First-principles data

Experimentally, BN (P63mc) has a density of 3.48 g/cm³ (wurtzite, 300 K). Experimentally, BN (cubic, F-43m) has a cohesive energy of 6.5 eV per atom (corrected for zero-point energy).
Task: estimate the DFT-r2SCAN result for w-BN (space group P6_3mc, #186).
Answer: density 3.49 g/cm³ and cohesive energy 6.79 eV/atom

Q: What does DFT-r2SCAN give for Ba2Ir2S5 (barium iridium sulfide) (space group Pca2_1, #29)?
A: The density is 6.60 g/cm³, the energy above competing phases is 61 meV/atom and the cohesive energy is 4.99 eV/atom.

Task: estimate the DFT-r2SCAN result for GdSc3O6 (gadolinium scandium oxide) (space group Pcca, #54).
Answer: computed band gap 4.4 eV

Task: estimate the r2SCAN+rVV10 result for GeSi2P4 (space group I-42m, #121).
Answer: density 3.10 g/cm³, energy above competing phases 57 meV/atom and cohesive energy 4.07 eV/atom